Calculated properties

DFT-r2SCAN run on Sb3PoO9 in Cmcm, #63 finished: effective mass of electrons along the crystallographic b axis = 3.0 m_0, effective electron mass in the c direction = 3.1 m_0, conduction-band effective mass along a = 4.6 m_0
r2SCAN+rVV10 run on HgAuSe in C2/m finished: [10−1]-direction electron mass = 0.12 m_0, effective mass of electrons along the crystallographic b axis = 0.27 m_0, effective electron mass at 15° to the [101] direction = 0.61 m_0
r2SCAN+rVV10 run on KRhH2F8 in P-1, #2 finished: [1−10]-direction electron mass = 50 m_0
DFT-r2SCAN run on Cu2In2SiS6 in Cc finished: effective electron mass at 9° to the [10−1] direction = 0.21 m_0, effective electron mass at 9° to the [101] direction = 0.25 m_0, effective mass of electrons along the crystallographic b axis = 0.26 m_0